Calculated properties

At the HSE06 level, Sr6NbO8 (Fm-3m, No. 225) shows a calculated Eg^dir of 1.41 eV, a mass per unit volume of 4.83 g/cm3 and an E_hull (compound itself excluded from the hull) of 51 meV atom⁻¹. According to r²SCAN, Cd2GeAs4 (Pnma, No. 62) has a calculated Eg^dir of 0.62 eV.